Relaxed structures from a DFT study of the gas-phase ligand exchange Hf(CH3O)4 + SiH2Cl2 → Hf(CH3O)3Cl + SiH2ClOCH3

They can include metastable forms and fragments. Learned potentials proposed many of the starting structures.

The products' complex (4 C, 2 Cl, 14 H, 1 Hf, 4 O and 1 Si atoms, singlet), relaxed in ωB97X-D3(BJ):
26
pbc="F F F"
Hf -0.473 0.695 0.151
C -0.066 -1.368 -2.301
H -0.093 -0.439 -2.888
H -0.876 -2.035 -2.636
H 0.902 -1.872 -2.459
O -0.231 -1.065 -0.927
C -0.764 2.547 -2.573
H -1.725 3.084 -2.503
H -0.778 1.93 -3.488
H 0.046 3.29 -2.669
O -0.569 1.752 -1.441
C 2.185 2.098 1.454
H 1.973 2.699 2.354
H 2.488 2.782 0.642
H 3.028 1.422 1.676
O 1.054 1.36 1.086
C -0.559 -1.154 2.797
H -1.458 -1.69 3.126
H -0.623 -0.101 3.102
H 0.332 -1.62 3.235
O -0.471 -1.178 1.364
Cl -2.51 1.327 1.227
Si -0.243 -2.533 0.327
H 1.133 -2.84 -0.117
H -1.412 -3.061 -0.407
Cl -0.291 -4.029 1.866

An intermediate (4 C, 2 Cl, 14 H, 1 Hf, 4 O and 1 Si atoms, singlet), relaxed in ωB97X-D3(BJ):
26
pbc="F F F"
Hf -0.167 0.126 0.474
C 0.65 -2.066 -1.676
H -0.002 -2.326 -2.525
H 0.38 -2.678 -0.805
H 1.698 -2.263 -1.954
O 0.491 -0.686 -1.354
C -2.96 1.842 0.355
H -3.895 1.31 0.107
H -2.74 2.556 -0.459
H -3.122 2.413 1.285
O -1.909 0.934 0.511
C 2.006 2 2.066
H 2.292 2.719 1.278
H 2.923 1.527 2.456
H 1.527 2.557 2.889
O 1.136 1.031 1.557
C -0.661 -2.675 2.153
H -0.448 -3.628 1.635
H -1.719 -2.685 2.467
H -0.03 -2.63 3.059
O -0.402 -1.591 1.314
Cl 1.418 1.927 -4.329
Si 0.952 0.491 -2.819
H 2.315 -0.064 -2.723
H -0.149 -0.149 -3.565
Cl 0.413 2.01 -1.396
